DFT-r2SCAN gives In2PtRhMg4 [#187] an EFG tensor eigenvalue Vzz for Pt of 2.47 ×10²¹ V/m² and a Pt quadrupolar asymmetry parameter ηQ of 0.00.